SCAN+rVV10 gives cubic NaPrRuH6 (space group #216) a mean density of states in a window of roughly ±0.2 eV centred on EF of 0.906 states/eV per atom, a degree of spin polarisation around EF of 100 % and a largest single-site spin moment (m_max) of 1.930 Bohr magnetons.
GGA-PBEsol predicts that tetragonal Pt5FeZn4 (space group #123) has a mean density of states in a window of roughly ±0.2 eV centred on EF of 0.375 states/eV per atom, a degree of spin polarisation around EF of -32.32 % and a largest single-site spin moment (m_max) of 2.981 Bohr magnetons.
HSE12s predicts that AuGeSb (space group F-43m) has a mean density of states in a window of roughly ±0.2 eV centred on EF of 0.194 states/eV per atom and a mean Fermi speed of 8.806 10⁵ m/s.
LDA gives trigonal Sn2ZrS4Te2 (space group #164) (under an applied pressure of 4 GPa) a mean density of states in a window of roughly ±0.2 eV centred on EF of 0.384 states/eV per atom.
HSE06 gives β-MoB (space group #63) (uniaxial strain ε = -0.8% along [010]) (remark: doubtful: the k-mesh, or the interpolation on it, may be too coarse) a mean density of states in a window of roughly ±0.2 eV centred on EF of 0.335 states/eV per atom and a mean Fermi speed of 7.386 10⁵ m/s.
GGA-PBEsol predicts that cubic Mn2PtIn (space group #216) has a mean density of states in a window of roughly ±0.2 eV centred on EF of 0.542 states/eV per atom, a mean Fermi speed of 3.971 10⁵ m/s, a degree of spin polarisation around EF of -16.50 % and a largest single-site spin moment (m_max) of 3.596 Bohr magnetons.
GGA-PBEsol predicts that tetragonal BaYPdNiO5 (space group #99) (same cell size and shape as BaYCuNiO5) has a mean density of states in a window of roughly ±0.2 eV centred on EF of 0.263 states/eV per atom.
AM05 gives tetragonal TaAg8 (space group #139) (ε_biax = +1.6% in the (001) plane) a mean density of states in a window of roughly ±0.2 eV centred on EF of 0.649 states/eV per atom.